Simulation summary

Formula & System & Theory & Length of its Si-Si bond to the surface (before the kick) [Å] & d(Si–Ge) for the bond to the surface before the kick [Å] & d(O–Si) for the bond to the surface before the kick [Å] & Si-H bond length within the group before the kick [Å] & Si-O bond length within the group before the kick [Å] & Total Bader charge of the group before recoil [e] \\
\hline
Si0.5Ge0.5(100)-(2×1) with one H on each dimer atom, then O added at 0.8 per nm² & recoil ejection of SiHO from the surface, kick along the outward normal to the group SiHO as a whole with ligands that it shared with its neighbours, which has 1 Si-Si, 1 Si-Ge and 1 O-Si bonds to the surface and whose Si lies 1.38 Å below the highest atom, 1.22 nm² cell at 0 K & DFT-r2SCAN & 2.34 & 2.45 & 1.65 & 1.49 & 1.65 & -0.72 \\